Computed values

1. Cu5Pt4 (I4/mmm, No. 139): PET-OMat-S (machine-learned potential) Hill-averaged shear modulus GH 60.18 GPa, aggregate Young's modulus Y (VRH) 162.9 GPa, elastic modulus C11 286.7 GPa, elastic modulus C12 108.3 GPa, elastic modulus C13 158.6 GPa, elastic modulus C33 246.3 GPa
2. K4AsP3H4 (P1, No. 1): PET-MAD-S 1.6 (machine-learned potential) Hill-averaged shear modulus GH 4.94 GPa, aggregate Young's modulus Y (VRH) 13.01 GPa, maximum phonon frequency at Γ (simulation cell) 2123 cm⁻¹, KPH–KAsH mixing energy (P1 endmembers as reference) 5.213 meV per atom, Poisson's ratio (Voigt–Reuss–Hill average) 0.318, polycrystalline P-wave velocity 3.265 km s⁻¹
3. VPd11 (Cmmm): MEAM (force field) Hill-averaged shear modulus GH 53.38 GPa, aggregate Young's modulus Y (VRH) 147.3 GPa, Poisson's ratio (Voigt–Reuss–Hill average) 0.380, polycrystalline P-wave velocity 4.886 km s⁻¹, shear sound speed (polycrystalline) 2.150 km s⁻¹, Debye temperature from elastic constants 295.4 K
4. Ag3Cu2Pd2 (Cm, No. 8): EAM (force field) Hill-averaged shear modulus GH 36.98 GPa, aggregate Young's modulus Y (VRH) 101.8 GPa, maximum phonon frequency at Γ (simulation cell) 192.0 cm⁻¹, Pd2Ag5–Pd2Cu5 mixing energy (C2/m endmembers as reference) 22.56 meV per atom, Poisson's ratio (Voigt–Reuss–Hill average) 0.376, polycrystalline P-wave velocity 4.218 km s⁻¹